KTl2TaSe4 (I-42m)
functional: r²SCAN+D3(BJ)
ε(0): 14.7

rhombohedral Ba2AuAs (R-3m, no. 166)
functional: DFT-PBEsol
remark: doubtful
ε(0): 21.2